Computed values

Ti<sub>3</sub>GeO<sub>8</sub> in P-4m2 by PET-OMAD-S (machine-learned potential) (remark: doubtful: the cell and its end members may not have kept one structure) -> energy of mixing from TiO2 and GeO2 in the Fd-3m structure -29.51 meV/atom